We ran r2SCAN+rVV10 on the etch step (*O)3Si(OH) + HF(g) → (*O)2SiF(OH) + *OH (HF breaking the Si-O back bond, with a neighbouring group of the surface as the proton's relay) on α-quartz SiO2 (10-10) slab, vicinal silanol coverage 7.6 nm⁻² (supercell cross-section 1.31 nm²) (remark: charges from the smooth valence density) and found that its Bader charge summed over all atoms from the incoming gas in the adsorbed-product configuration is -0.15 e.
We ran r2SCAN+rVV10 on the etch step *AlBr2 + HBr(g) → *AlBr2-Br + H (on 1 O) (HBr splitting its H-Br bond; once the site has reacted with 2 HBr) on bare (0001) surface of α-Al2O3 (supercell cross-section 1.37 nm²) (remark: the reference surface relaxed to a lower form; the site starts with other ligands than the equation's; charges from the smooth valence density) and found that its Bader charge summed over all atoms from the incoming gas in the adsorbed-product configuration is 0.00 e.
When the etch step SOCl2(g) → Cl (on 2 Zn) + SOCl (on 1 O and 1 Zn), with the surface's Zn-O formed, and Zn-O parted (SOCl2 breaking its S-Cl bond) on bare wz-ZnO(10-10) slab (supercell cross-section 1.34 nm²) is calculated with r2SCAN+rVV10 (remark: a lower product lies off this path; charges from the smooth valence density), the Bader charge summed over all atoms from the incoming gas in the adsorbed-product configuration is -0.05 e.